Calculations on Cd3Hg3Se2Te4 (Cm) with DFT (PBEsol) yield a bulk modulus B of 44 GPa.

With DFT (PBEsol), we obtain for Lu2AsPO8 (No. 119) a bulk modulus B of 150 GPa.

Calculations on Ga2AlBAs4 (No. 160) with GFN1-xTB (tight binding) yield a bulk modulus B of 75 GPa.

Calculations on MgCd2Zn2O5 (R3m) with DFT (PBEsol) yield a bulk modulus B of 118 GPa.

With DFT (PBEsol), we obtain for Hf3Rh (Fm-3m) a bulk modulus B of 143 GPa.

With DFT (PBEsol), we obtain for TaMo2N3 (No. 38) a bulk modulus B of 369 GPa.

With DFT (PBEsol), we obtain for SrPdO3 (No. 186) a bulk modulus B of 70 GPa.

With HSE06 hybrid DFT, we obtain for HfRuCoZn (No. 216) a bulk modulus B of 186 GPa.

With MACE-MPA-0 (machine-learned potential), we obtain for HfMoSn2S8 (No. 12) a bulk modulus B of 35 GPa.

With DFT (PBEsol), we obtain for CoCuAl2 (No. 123) a bulk modulus B of 162 GPa.

Calculations on Sn3Ge2Si (Imm2) with DFT (PBEsol) yield a bulk modulus B of 55 GPa.

Calculations on SrPdCuGe2 (No. 119) with PET-OMAD-S (machine-learned potential) yield a bulk modulus B of 80 GPa.

With DFT (PBEsol), we obtain for CdBeSe2 (No. 8) a bulk modulus B of 63 GPa.

Calculations on LiCo2P2 (No. 139) with HSE06 hybrid DFT yield a bulk modulus B of 162 GPa.

With rVV10, we obtain for ZrW2S2Se4 (No. 164) a bulk modulus B of 43 GPa.

With HSE06 hybrid DFT, we obtain for WPd3 (No. 194) a bulk modulus B of 244 GPa.